Calculated properties

RPBE on r2SCAN geometries run on La on Ti's site in amorphous Ti47N33O20, mean over sites (remark: not checked against measurements; a learned potential made the glass) finished: substitution energy (against bulk La and bulk Ti) = 2.03 eV
BEEF-vdW on rescaled rev-vdW-DF2 geometries run on substitutional N on one Sc site 4.8 Å below the Sc-terminated ScSi(010) surface, lattice constants c < a < b, N shifts off the site in the relaxed structure (remark: the same calculation in rev-vdW-DF2 missed its lab check on pure metals; run without spin, though it may be magnetic; metastable, as the impurity lies lower away from the site) finished: substitution energy (N taken from gaseous NH3 minus 3/2 H2, Sc returned to solid Sc) = 3.76 eV
BEEF-vdW on rescaled rev-vdW-DF2 geometries run on one rhodium atom incorporated on the cobalt sublattice of CoAl at 4.1 Å below the Al/Co-terminated (110) face (remark: the same calculation in rev-vdW-DF2 missed its lab check on pure metals) finished: substitution energy (Rh taken from solid Rh, Co returned to ferromagnetic solid Co) = -0.78 eV
r2SCAN+rVV10 on rescaled rev-vdW-DF2 geometries run on substitutional Ir on one Al site 2.8 Å below the Al-terminated RuAl(100) surface (remark: the same calculation in rev-vdW-DF2 missed its lab check on pure metals) finished: substitution energy (Ir taken from solid Ir, Al returned to solid Al) = 2.30 eV, segregation energy (from the like site 5.8 Å deep, negative if this site is favored) = -0.03 eV
r2SCAN meta-GGA run on bismuth in place of an ruthenium atom in amorphous Ru80P20, averaged over sites (remark: not checked against measurements; a learned potential made the glass) finished: substitution energy (against bulk Bi and bulk Ru) = 1.56 eV
rev-vdW-DF2 run on Sn substituting for one Ti atom 1.0 Å beneath the Si-terminated (021) surface of C49-TiSi2, a < c < b, off-site Sn after relaxation (remark: this method missed its lab check on pure metals; the real surface would probably be partly covered by its own adatoms; metastable, as the impurity lies lower away from the site) finished: substitution energy (Sn taken from solid α-Sn, Ti returned to solid Ti) = 2.13 eV
RPBE on r2SCAN geometries run on Ti on Ru's site in amorphous Ru50Ti50, mean over sites (remark: not checked against measurements; a learned potential made the glass) finished: substitution energy (against bulk Ti and bulk Ru) = 0.16 eV
r2SCAN+rVV10 on rescaled rev-vdW-DF2 geometries run on one nickel atom incorporated on the titanium sublattice of TiSi at 0.4 Å below the Si/Ti-terminated (210) face, lattice constants b < c < a (remark: the same calculation in rev-vdW-DF2 missed its lab check on pure metals) finished: substitution energy (Ni taken from ferromagnetic solid Ni, Ti returned to solid Ti) = 1.03 eV, segregation energy (from the like site 5.1 Å deep, negative if this site is favored) = -1.39 eV
rev-vdW-DF2 run on Nb-doped ferromagnetic Ni(100) (one Ni site substituted, 3.4 Å below the surface) (remark: this method missed its lab check on pure metals) finished: substitution energy (Nb taken from solid Nb, Ni returned to ferromagnetic solid Ni) = -0.77 eV, segregation energy (from the like site 5.2 Å deep, negative if this site is favored) = 0.01 eV
BEEF-vdW on rescaled rev-vdW-DF2 geometries run on Cu in place of one Ti atom 3.8 Å below the Si/Ti-terminated Ti5Si3(0001) surface (remark: the same calculation in rev-vdW-DF2 missed its lab check on pure metals) finished: substitution energy (Cu taken from solid Cu, Ti returned to solid Ti) = 1.45 eV
rev-vdW-DF2 run on Nb in place of one Mo atom 2.4 Å below the Si-terminated hexagonal MoSi2(10-11) surface (remark: this method missed its lab check on pure metals) finished: substitution energy (Nb taken from solid Nb, Mo returned to solid Mo) = 0.00 eV, segregation energy (from the like site 4.6 Å deep, negative if this site is favored) = 0.19 eV
r2SCAN+rVV10 on rescaled rev-vdW-DF2 geometries run on substitutional Cu at a site 4.4 Å below the Ru(10-11) surface (remark: the same calculation in rev-vdW-DF2 missed its lab check on pure metals) finished: substitution energy (Cu taken from solid Cu, Ru returned to solid Ru) = 0.88 eV
BEEF-vdW on rescaled rev-vdW-DF2 geometries run on Nb in place of one Al atom 2.3 Å below the Al-terminated θ-CuAl2(001) surface (remark: the same calculation in rev-vdW-DF2 missed its lab check on pure metals) finished: substitution energy (Nb taken from solid Nb, Al returned to solid Al) = 0.39 eV, segregation energy (from the like site 4.7 Å deep, negative if this site is favored) = 0.22 eV
BEEF-vdW on rescaled rev-vdW-DF2 geometries run on substitutional Sc on one Al site 4.0 Å below the Al-terminated Al3Ti(110) surface (remark: the same calculation in rev-vdW-DF2 missed its lab check on pure metals) finished: substitution energy (Sc taken from solid Sc, Al returned to solid Al) = 0.56 eV
RPBE on r2SCAN geometries run on beryllium in place of an tantalum atom in amorphous Ru37Ta37N26, averaged over sites (remark: not checked against measurements; a learned potential made the glass; only 2 sites gave a value) finished: substitution energy (against bulk Be and bulk Ta) = 1.54 eV
r2SCAN meta-GGA run on bismuth in place of an niobium atom in amorphous NbN, averaged over sites (remark: not checked against measurements; a learned potential made the glass) finished: substitution energy (against bulk Bi and bulk Nb) = 4.81 eV